| Compound | Space group | Case | Method | Remark | Result |
|---|---|---|---|---|---|
| Nb3WS8 | R3m | - | rVV10 | - | density of states within about 0.4 eV of the Fermi energy 0.623 states/eV per atom; Hill-averaged shear modulus G_H 29.83 GPa; Young's modulus E in the Hill approximation 75.63 GPa; elastic modulus C11 185.8 GPa; elastic modulus C12 57.87 GPa; elastic modulus C13 11.63 GPa |
| CrAu5 | Cmmm | -0.75% biaxial strain in the (001) plane | DFT-r2SCAN | - | mean atomic volume 17 A^3/atom |
| FeN2 | Pnnm | - | DFT-PBEsol | - | mean atomic volume 7 A^3/atom |
| WZrSiGe | Pmm2 | - | PET-OMAD-S (machine-learned potential) | without LO-TO splitting | highest-frequency Γ mode without LO–TO splitting 436 cm⁻¹ |
| K3Tl2InI6 | Cm | - | DFT-r2SCAN | - | direction-averaged hole mass m_h (harmonic mean) 1.578 m₀; ω_max(Γ) of the simulation cell 110.8 cm⁻¹; energy relative to the composition-weighted average of KTlI2 and KInI2 in their R3m forms -0.016 meV per atom |
| CuNiGe4 | R-3m | - | HISS | doubtful: it relaxed to a cell whose proportions differ from the given one's by over 8% | density of states within about 0.2 eV of the Fermi energy 0.273 states/eV per atom |
| IrPt3Rh4 | R-3m | at 3 GPa | r2SCAN+SOC | - | density of states within about 0.2 eV of the Fermi energy 1.410 states/eV per atom |
| GeMoO4 | I41md | - | DFT-PBEsol | - | density of states within about 0.4 eV of the Fermi energy 0.335 states/eV per atom; spin polarization near E_F 7.57 %; Hill-averaged shear modulus G_H 110.7 GPa; Young's modulus E in the Hill approximation 285.4 GPa; elastic modulus C11 437.0 GPa; elastic modulus C12 37.52 GPa |